Simulation summary

orthorhombic KO4H4F [No. 61]; r²SCAN; conduction-band effective mass along b: 1.8 m_e; electron effective mass along the c axis: 4.2 m_e; effective mass of electrons along the crystallographic a axis: 6.8 m_e
Na2HBO2 [Cmcm]; r²SCAN; conduction-band density-of-states effective mass: 1.8 m_e; conduction band effective density of states Nc at room temperature: 6.3e+19 per cm³; spacing of the two lowest CBs: 0.38 eV; hole mass: 9.7 m_e; valence band DOS mass: 23 m_e; 300 K effective density of valence-band states NV: 2.8e+21 per cm³
ErNiO3 perovskite [No. 14]; r2SCAN+U; elastic constant C11: 293 GPa; elastic constant C12: 161 GPa; elastic constant C13: 130 GPa; elastic constant C22: 304 GPa; elastic constant C23: 148 GPa; elastic constant C33: 331 GPa
hexagonal Mg2Cr3O8 [No. 186]; r2SCAN+U; ΔHf: -2.36 eV per atom
triclinic C8H9CuN5O3S [No. 2]; r2SCAN+rVV10; 300 K effective density of valence-band states NV: 9.9e+19 per cm³; splitting between the top valence band and the next same-spin band: 0.43 eV; magnitude of the VBM offset between spin channels: 0.12 eV
orthorhombic EuDy2S4 [No. 62]; r²SCAN; total magnetization excluding the 4f moments of dysprosium: 0.00 μB per formula unit
orthorhombic Sc2PdGa3 [No. 69]; r²SCAN; average partial charge on scandium by Bader partitioning: 1.54 e; average partial charge on palladium by Bader partitioning: -1.30 e; average partial charge on gallium by Bader partitioning: -0.59 e
monoclinic RbK2AlF6 [No. 14]; r2SCAN shifted to the HSE06 gap; long-wavelength index of refraction: 1.39; optical permittivity ε_opt: 1.93; refractive index at 589 nm: 1.39; birefringence in the long-wavelength limit: 0.002; Δn at 589 nm: 0.002; Abbe number: 120
LaPdGaN [P4/nmm]; r²SCAN; mean imaginary dielectric constant ε₂ due to interband transitions at wavelengths of 800 to 2500 nm: 10
rhombohedral NiSnF6 [No. 148]; r2SCAN+U; me*: 0.61 m_e
V3W2Mo3 [Immm]; r²SCAN; elastic constant C44: 140 GPa; elastic constant C55: 79.7 GPa; elastic constant C66: 69.4 GPa
tetragonal AgFeS2 [No. 122]; r2SCAN shifted to the HSE06 gap; long-wavelength index of refraction: 3.00; optical permittivity ε_opt: 9.03; refractive index at 589 nm: 4.22; birefringence in the long-wavelength limit: 0.002; Δn at 589 nm: 0.233; threshold energy for direct absorption of 1 per micrometer: 2.12 eV
monoclinic Cu2Se [No. 12]; r2SCAN+rVV10; DOS at EF: 0.14 per eV per atom
rhombohedral Sc4NiZnGa2 [No. 166]; r²SCAN; C_abs/V of a small sphere in water (400–700 nm): 14 μm²/μm³; C_abs/V of a small sphere in water (700–1350 nm): 7.1 μm²/μm³
monoclinic ordered K0.5Na0.5MgCl3 [No. 15]; r2SCAN with spin–orbit coupling; r2SCAN+SOC band gap: 5.38 eV
CaCu2Si [Cmcm]; r²SCAN; ΔHf: -0.29 eV per atom
tetragonal Na5Eu4Si4O16F [No. 82]; r²SCAN; conduction-band density-of-states effective mass: 12 m_e; conduction band effective density of states Nc at room temperature: 1e+21 per cm³; energy offset of the next same-spin conduction band: 0.00 eV; spin splitting between the conduction band edges: 3.87 eV; hole mass: 25 m_e; valence band DOS mass: 10 m_e
Sr2CuHfSe5 [Cmc21]; r2SCAN+rVV10; ΔHf: -1.58 eV per atom
RuZn7 [Fm-3m]; r²SCAN; ε2^inter(3 eV): 23; ε2^inter(5 eV): 8.5
triclinic C8H10CuN6S2 [No. 2]; r2SCAN+rVV10; total magnetic moment per atom: 0.00 μB per atom
Gd-123 (Ba2GdCu3O7); r²SCAN; rigidity modulus: 64.9 GPa; elastic modulus (E): 166 GPa; Poisson's ratio (μ): 0.28; ρ: 7.02 g cm⁻³; bulk modulus −V(∂P/∂V): 122 GPa; A^U: 0.41; vs measured: bulk modulus = 155 GPa (powder, oxygen content 7-δ, high-pressure X-ray diffraction)
La4RhIr2 [C2/m]; r²SCAN; mean imaginary dielectric constant ε₂ due to interband transitions at wavelengths of 800 to 2500 nm: 22
orthorhombic MgAgAu [No. 63]; r²SCAN; elastic constant C11: 115 GPa; elastic constant C12: 89.2 GPa; elastic constant C13: 95.6 GPa; elastic constant C22: 129 GPa; elastic constant C23: 70.2 GPa; elastic constant C33: 128 GPa
monoclinic YAcW2N6 [No. 15]; r²SCAN; ΔE(VB1–VB2): 0.22 eV